Simulation summary

fragmentation of the adsorbed aluminum amidinate Al(Me-amd)(C₂H₅)₂ into adsorbed Al(Me-amd)(C₂H₅) and adsorbed C₂H₅ on Al₃Sc(111) terminated by a plane of aluminum and scandium atoms, Me-amd: N,N'-dimethylacetamidinate by rev-vdW-DF2 (remark: this method missed its lab check) -> activation barrier from the adsorbed reactant 0.55 eV, energy of the transition state relative to the gas-phase reactant -0.89 eV
Pd3/Co(0001), best structure from the search, no reaction with the substrate by r²SCAN+rVV10 (remark: this method missed its lab check) -> binding energy per atom against isolated adatoms (positive if bound) 0.27 eV, energy to detach one atom as an isolated adatom 0.49 eV, binding energy per atom against free atoms (positive if bound) 4.16 eV
m-ZrO₂(1̄11) hydroxylated with 4.5 bridging OH nm⁻², (dimethylamino)trimethylsilane adsorbed, lateral cell area: 1.33 nm² by r²SCAN+rVV10 (remark: includes a rearrangement of the surface) -> shortest distance from the molecule's N to the surface's Zr 2.65 Å, elongation of the molecule's most stretched Si-N bond on adsorption 4 %, net Bader charge of the adsorbed molecule 0.03 e
amorphous In-Ga oxide (In:Ga = 2:1), O atom (bonded to 1 In and 2 Ga at 1.92 to 2.13 Å), defect-free, quenched sample 2 by r²SCAN (remark: such values missed their lab check; a learned potential made the glass) -> quadrupole coupling C_Q of ¹⁷O -3.49 MHz, field-gradient asymmetry η 0.85
α-Al2O3 (R-3c), interstitial H next to interstitial O, charge -1, C1 symmetry, local vibrational mode: the 2nd highest of 5, a bend or wag of H across its bond to O by RPBE at r²SCAN's lattice -> harmonic wavenumber (80-site cell, one k-point) 1256 cm-1
an isolated pair of neutral Fe and Ta atoms, lowest electronic state found, head-on collision, by centre-of-mass energy by scalar-relativistic CCSD(T) (remark: not checked against measurements; lacks spin-orbit coupling, which matters here; less sure, as one determinant describes the pair poorly) -> distance of closest approach (at 1 eV) 1.594 Å, distance of closest approach (at 3 eV) 1.525 Å
the gas-phase dissociative electron attachment e⁻ + GaH(NH3) → GaH⁻ + NH3 by PBE0-D3(BJ)//ωB97X-D3(BJ) (remark: not checked against measurements) -> thermochemical threshold energy at 0 K 0.23 eV
gaseous SnCl2(NH2), name: amidodichlorotin by CCSD(T)//ωB97X-D3(BJ) (remark: not checked against measurements) -> vertical ionization energy 8.76 eV, adiabatic ionization energy 7.98 eV, vertical electron affinity 2.66 eV, adiabatic electron affinity 3.45 eV, anion vertical detachment energy 4.18 eV
F-covered Si(100)-p(2×1) with all dimers doubly occupied (one F per dimer Si), Cl atom (bonded to Hf; one of 4 alike) of intact adsorbed HfCl4, coverage = 0.85/nm2 by r²SCAN ΔSCF on r²SCAN+rVV10 geometries (remark: its lab check passed, but had no case like this; at best metastable, as a reacted form is lower) -> core-level Cl 2p3/2 binding energy (from the vacuum level of the adsorbate-free surface, calibrated to one measured line) 205.00 eV
the reaction Ni(iPr-amd)2* → Ni(CH3CH(CH2)NC(CH3)NCH(CH3)CH3)(iPr-amd)* + H* on Al/Ni-terminated NiAl(110) precovered with 2.4 CH3 per nm², 1.64 nm² cell, iPr-amd: N,N'-diisopropylacetamidinate by RPBE//rev-vdW-DF2 (remark: the reactant is unbound in this method, so this means little) -> activation barrier from the adsorbed reactant 1.47 eV
Ru adatom on Ru(0001) at a B step with a triangular microfacet and Co at every third edge site by transition-state theory on r²SCAN+rVV10 with PBEsol's prefactor (remark: this method missed its lab check on barriers; the program warned about an electronic state; functionals disagree on its spin; the added element's arrangement is assumed) -> rate per path of descending the step by a hop (25 °C) 0.66 s⁻¹, rate per path of descending the step by a hop (100 °C) 220 s⁻¹, rate per path of descending the step by a hop (250 °C) 170000 s⁻¹, rate per path of descending the step by a hop (400 °C) 6.7e+06 s⁻¹
reaction CHNH2* → CHNH* + H* on Si-terminated ZrSi2(021) (axes c < a < b) by rev-vdW-DF2 (remark: not checked against measurements) -> reaction energy (each species adsorbed separately) -0.26 eV
interstitial H in amorphous In-Ga-Zn oxide (In:Ga:Zn = 2:1:1), 171-atom sample no. 5, Fermi level at the conduction band minimum, against ½H2 by HSE06 (relaxed in HSE06) (remark: a learned potential made the glass; not checked against measurements) -> formation energy at the most stable site (charge +1) -1.41 eV, formation energy at the most stable site (charge -1, counting only the hydride at -1) 0.86 eV
N on Si's site near the interface of Al2O3 on Si(001), 3.5 Å deep in Si, interface 1, top Al₂O₃/Si(001) interface by r²SCAN (remark: one site in one model; shallow levels aren't counted; includes a wider rearrangement of the stack) -> stable charge with the Fermi level at the VBM of Si 1 e, stable charge with the Fermi level at the CBM of Si -1 e
isolated neutral Rb–Bi atom pair, lowest-lying state found, measured from the free-atom dissociation limit by scalar-relativistic Hartree-Fock (remark: not checked against measurements; lacks spin-orbit coupling, which matters here) -> interaction energy (3 Å apart) 0.472 eV
an isolated pair of neutral He and Ba atoms, lowest electronic state found, spin-unrestricted by scalar-relativistic r²SCAN -> expectation value of S² (2.4 Å apart) 0.00, expectation value of S² (2.6 Å apart) 0.00, expectation value of S² (2.8 Å apart) 0.00, expectation value of S² (3 Å apart) 0.00, expectation value of S² (3.25 Å apart) 0.10, expectation value of S² (3.5 Å apart) 0.20
CH3Cl adsorbed on Rh(211) by detailed balance with unit sticking on rev-vdW-DF2 (remark: this method missed its lab check on binding energies) -> log10 of the desorption rate constant in s⁻¹ (200 °C) 6.5, log10 of the desorption rate constant in s⁻¹ (300 °C) 7.9, log10 of the desorption rate constant in s⁻¹ (400 °C) 8.9
otherwise clean Si(001)-2×1, with one P atom just under the site, reaction SiH3* → SiH2* + H* (decomposition of an adsorbed fragment; the group's H moves to a surface Si atom that is three or more bonds from its site, and its Si atom bonds to a surface Si atom that is two bonds from its site) at the two atoms of one dimer (Si-SiH3 and Si-H), 2.36 nm² cell by HSE06-D3(BJ)//r²SCAN+rVV10 (remark: r2SCAN+rVV10 missed its lab check on barriers; a bare dimer is flat rather than buckled in some state; a lower path may exist; its electronic state is in doubt) -> activation barrier 0.99 eV, reverse barrier 1.83 eV
Ni₂Al₃ (No. 164), carbon hopping between interstitial positions, highest-D direction, (001) in-plane, exposed to CH₄ and H₂ each at 1 bar, Henrian behavior and no compound precipitation assumed by RPBE + harmonic transition-state theory on rescaled r²SCAN geometries and vibrations (remark: not checked against measurements) -> log10 of the permeability in atoms/(m s) (100 °C) -29.0, log10 of the permeability in atoms/(m s) (400 °C) -3.7, log10 of the permeability in atoms/(m s) (800 °C) 8.3
Ag in place of one Co atom 0.7 Å below the Si-terminated CoSi2(111) surface, Ag relaxes off the site by rev-vdW-DF2 -> height of Ag above the clean surface's top atoms 1.20 Å, displacement of Ag from the lattice site 1.89 Å, distance from Ag to the nearest Si 2.55 Å, Bader charge of Ag -0.15 e, largest displacement of a host atom 0.10 Å
monoclinic (P21/c) Hf0.5Zr0.5O2 with Mg on 9.38% of the cation sites and compensating vacancies on 4.69% of the O sites, stress-free, one quasi-random Zr15Hf14Mg3O61 cell by LDA -> mean static permittivity (at fixed strain) 17.3, lowest principal static permittivity (at fixed strain) 15.2, middle principal static permittivity (at fixed strain) 18.0, highest principal static permittivity (at fixed strain) 18.7
Pca2_1 Hf₀.₅Zr₀.₅O₂ (001) slab in vacuum (6 cation layers), polar axis along c, alternating Hf/Zr layers, uptake of 2 H₂O per 26 Å² on each face, face polarity labels taken from the as-cut slab by r²SCAN+rVV10 (remark: not checked against measurements; the film left that phase as it relaxed, and what it became depends on the search) -> excess stress per face along the cell's 5.04 Å edge (positive if tensile) -8.90 N/m, excess stress per face perpendicular to the cell's 5.04 Å edge (positive if tensile) -6.07 N/m, magnitude of the shear excess stress per face along the cell's 5.04 Å edge 0.02 N/m
amorphous InGaZnO₄ generated with a cooling rate of 270 K/ps, O atom (bonded to 1 In and 3 Zn; 3.06 Å from the defect) at interstitial H (charge -1; as H on metal; nearest metals Zn at 1.6 Å, In at 1.9 Å, Zn at 2.9 Å, In at 3.1 Å and Ga at 3.2 Å) by r²SCAN (remark: such values missed their lab check; a learned potential made the glass; usually not the lowest form at this charge; the sign means little, as η is near 1) -> quadrupole coupling C_Q of ¹⁷O -1.68 MHz, field-gradient asymmetry η 0.90
non-crystalline In–Ga–Zn oxide with [In]:[Ga]:[Zn] = 1:1:4, O atom (bonded to 2 Ga and 2 Zn; 3.02 Å from the defect) at an O vacancy holding one H (charge +1; as H on metal; the missing O was bonded to 1 In, 1 Ga and 2 Zn; nearest metals Ga at 1.9 Å, Zn at 2.0 Å, In at 2.5 Å, Zn at 2.6 Å and Zn at 3.3 Å) by r²SCAN (remark: not checked against measurements; a learned potential made the glass; without the cell's charged background, about 0.2 eV higher per unit of positive charge; with the core hole its sign may differ) -> initial-state O 1s binding-energy shift (relative to its element's mean in the defect-free film) 0.87 eV, initial-state O 1s binding-energy shift (relative to the same atom without the defect) 0.11 eV